DFT results

CaBi2TcO6 (P21/c)
functional: r²SCAN
mean Bader atomic volume of calcium: 11.3 Å³
mean Bader atomic volume of bismuth: 17.8 Å³
mean Bader atomic volume of technetium: 10.6 Å³
mean Bader atomic volume of oxygen: 13.2 Å³

Ta2Nb2C3 (C2/m)
functional: r²SCAN
shear modulus: 151 GPa
Young's modulus E: 382 GPa
negative ratio of transverse to axial strain: 0.26
ρ: 11.1 g/cm^3
bulk modulus B: 263 GPa
universal elastic anisotropy index: 0.22

La2Pd4AlGe3 (P-4m2)
functional: r²SCAN
R(450 nm): 41 %
R(550 nm): 50 %
R(633 nm): 54 %
R(650 nm): 54 %

hexagonal ErAuSn (No. 186)
functional: r²SCAN
average Er Bader charge: 1.64 e
average Au Bader charge: -1.38 e
average Sn Bader charge: -0.26 e

rhombohedral TlInAt2 (No. 166)
functional: r2SCAN+rVV10
mean Bader atomic volume of thallium: 34.2 Å³
mean Bader atomic volume of indium: 32.6 Å³
mean Bader atomic volume of astatine: 53.0 Å³

TiVRu2 (P4/mmm)
functional: r²SCAN
ΔEf: -0.56 eV per atom

AgAuBr4 (C2/c)
functional: r2SCAN+rVV10
effective mass of electrons at an angle of 10° to the crystallographic a axis: 0.45 m0
me* at 10° from the ab-plane normal: 0.83 m0
effective mass of electrons along the crystallographic b axis: 3.3 m0

monoclinic C11H8Cl2N2OZn (No. 15)
functional: r2SCAN+rVV10
shear modulus: 6.6 GPa
Young's modulus E: 17.2 GPa
negative ratio of transverse to axial strain: 0.31
ρ: 1.85 g/cm^3
bulk modulus B: 13.2 GPa
universal elastic anisotropy index: 1.6